First-principles data

N-type conduction in ZrSi₂O₆ (C2/c) was studied in r2SCAN + spin-orbit coupling (remark: The electrons are so heavy that they may hop rather than move in bands, which the calculation assumes), where its highest power factor over relaxation time (300 K) equals 9.9 ×10¹⁰ W/(m K² s), its highest power factor over relaxation time (600 K) equals 9.8 ×10¹⁰ W/(m K² s) and its highest power factor over relaxation time (900 K) equals 9.6 ×10¹⁰ W/(m K² s).